Within LDA, 6R-lead(II) iodide (No. 166) is found to have a direction-averaged hole mass mh (harmonic mean) of 0.761 m₀.

BaSrZrTiO6 (Pmmm) was studied in PBE, where its direction-averaged hole mass mh (harmonic mean) equals 1.346 m₀.

Within PBEsol, Zn6SeTe5 (No. 5) is found to have a direction-averaged hole mass mh (harmonic mean) of 0.187 m₀.

Within PBE, In3Al2P5 (Imm2) is found to have a direction-averaged hole mass mh (harmonic mean) of 0.419 m₀.

YSc2InN4 (No. 119) was studied in PBEsol, where its direction-averaged hole mass mh (harmonic mean) equals 0.394 m₀, its Voigt–Reuss–Hill shear modulus equals 126.8 GPa, its VRH-averaged elastic modulus E equals 311.4 GPa, its elastic stiffness c11 equals 343.8 GPa and its elastic stiffness c12 equals 110.5 GPa.

ordered LiAl0.25Ga0.75C (No. 215) was studied in PBEsol, where its direction-averaged hole mass mh (harmonic mean) equals 0.410 m₀, its Voigt–Reuss–Hill shear modulus equals 128.4 GPa, its VRH-averaged elastic modulus E equals 289.6 GPa, its highest zone-center phonon frequency of the computed cell equals 628.2 cm⁻¹, its energy of mixing ΔE_mix (reference states: LiGaC and LiAlC, both in space group F-43m) equals 1.035 meV per atom and its Poisson's ratio from the Hill-averaged bulk and shear moduli equals 0.128.

Within r²SCAN, Ga2AlPAs2 (No. 156) is found to have a direction-averaged hole mass mh (harmonic mean) of 0.188 m₀.

Within PBE+D3(BJ), InAlO3 (No. 8) (remark: doubtful) is found to have a direction-averaged hole mass mh (harmonic mean) of 3.075 m₀.

Bi3SbO4Br4 (No. 107) was studied in PBE+D3(BJ), where its direction-averaged hole mass mh (harmonic mean) equals 2.822 m₀, its Voigt–Reuss–Hill shear modulus equals 25.68 GPa, its VRH-averaged elastic modulus E equals 63.52 GPa, its highest zone-center phonon frequency of the computed cell equals 482.2 cm⁻¹, its energy of mixing ΔE_mix (reference states: BiOBr and SbOBr, both in space group P4/nmm) equals -6.292 meV per atom and its Poisson's ratio from the Hill-averaged bulk and shear moduli equals 0.237.

Within SCAN, ZnSnO3 (C2/m) (remark: doubtful) is found to have a direction-averaged hole mass mh (harmonic mean) of 1.607 m₀.

A 2D form of indium monotelluride (No. 160) (2 layers) was studied in r2SCAN+D3(BJ), where its direction-averaged hole mass mh (harmonic mean) equals 1.319 m₀.

Within PBE, Mg2CdZn3O6 (No. 5) is found to have a direction-averaged hole mass mh (harmonic mean) of 0.660 m₀ and an energy of mixing ΔE_mix (reference states: MgZnO2 and CdZnO2, both in space group P-4m2) of 3.370 meV per atom.

NaLiSrGeS4 (No. 82) was studied in LDA, where its direction-averaged hole mass mh (harmonic mean) equals 1.235 m₀.

W3S4Se2 (No. 8) was studied in PBE, where its direction-averaged hole mass mh (harmonic mean) equals 0.679 m₀.

Within r2SCAN+rVV10, ordered W0.5Mo0.5O3 (No. 31) is found to have a direction-averaged hole mass mh (harmonic mean) of 1.748 m₀.

Within r²SCAN, Sc4InGa3N8 (P2/m) is found to have a direction-averaged hole mass mh (harmonic mean) of 0.577 m₀.

Sc2In2AlGaN6 (No. 6) was studied in PBE, where its direction-averaged hole mass mh (harmonic mean) equals 0.669 m₀ and its energy of mixing ΔE_mix (reference states: ScInGaN3 and ScInAlN3, both in space group P21/m) equals 2.914 meV per atom.

Within r2SCAN+D3(BJ), MoSeTe (R3m) is found to have a direction-averaged hole mass mh (harmonic mean) of 1.063 m₀.

Within SCAN, a 2D form of CdTeMoO6 (No. 113) (2 layers) is found to have a direction-averaged hole mass mh (harmonic mean) of 3.906 m₀.

Within PBEsol, a 2D form of Sn3ZnO4 is found to have a direction-averaged hole mass mh (harmonic mean) of 4.593 m₀.

Y4O4TeSe (No. 65) was studied in PBEsol, where its direction-averaged hole mass mh (harmonic mean) equals 0.472 m₀, its Voigt–Reuss–Hill shear modulus equals 39.48 GPa, its VRH-averaged elastic modulus E equals 103.1 GPa, its highest zone-center phonon frequency of the computed cell equals 605.2 cm⁻¹, its Poisson's ratio from the Hill-averaged bulk and shear moduli equals 0.306 and its speed of sound (longitudinal, polycrystalline) equals 4.932 km/s.

Al2GaNb3N8 (No. 6) was studied in PBE (remark: doubtful), where its direction-averaged hole mass mh (harmonic mean) equals 1.692 m₀.

Within RPBE, ordered MgSn0.5Si0.5O3 (No. 146) (remark: doubtful) is found to have a direction-averaged hole mass mh (harmonic mean) of 2.148 m₀.

ordered Mg0.25Zn0.75O (No. 6) was studied in PBEsol, where its direction-averaged hole mass mh (harmonic mean) equals 0.624 m₀.

Within PBE+D3(BJ), ordered InAl0.5Ga0.5O3 (No. 6) (remark: doubtful) is found to have a direction-averaged hole mass mh (harmonic mean) of 1.997 m₀.

CdMnS2 (No. 31) was studied in PBE, where its direction-averaged hole mass mh (harmonic mean) equals 0.318 m₀, its Voigt–Reuss–Hill shear modulus equals 16.91 GPa, its VRH-averaged elastic modulus E equals 46.12 GPa and its largest local magnetic moment (spin contribution) equals 4.149 μ_B.

Within rev-vdW-DF2, CdMnCl4 (No. 10) (remark: doubtful) is found to have a direction-averaged hole mass mh (harmonic mean) of 1.988 m₀.

NaLaOSe (R3m) was studied in RPBE (remark: doubtful), where its direction-averaged hole mass mh (harmonic mean) equals 0.752 m₀.

ordered Ga0.5Al0.5As0.5Sb0.5 (No. 160) was studied in PBE, where its direction-averaged hole mass mh (harmonic mean) equals 0.134 m₀.

In3Se2S (Cm) was studied in PBE+D3(BJ), where its direction-averaged hole mass mh (harmonic mean) equals 0.158 m₀.

A sheet of BiSbTe3 (P2/m) (1 layer) was studied in PBE+D3(BJ), where its direction-averaged hole mass mh (harmonic mean) equals 0.260 m₀.

HgZnS2 (P3m1) was studied in PBEsol, where its direction-averaged hole mass mh (harmonic mean) equals 0.171 m₀, its Voigt–Reuss–Hill shear modulus equals 22.34 GPa, its VRH-averaged elastic modulus E equals 60.27 GPa, its elastic stiffness c11 equals 91.03 GPa and its elastic stiffness c12 equals 50.78 GPa.